Simulation summary

Task: estimate the r²SCAN result for MgSnAsP in I2_12_12_1, orthorhombic (temperature: 600).
Answer: lattice thermal conductivity κ_L in the c direction at 600 K from the phonon BTE with the r2SCAN functional 6.22 W m⁻¹ K⁻¹

Q: What does r²SCAN+rVV10 give for Ga2Te3 in Cc, monoclinic (temperature: 600)?
A: The lattice thermal conductivity κ_L in the c direction at 600 K from the phonon BTE with the r2SCAN functional is 1.74 W m⁻¹ K⁻¹.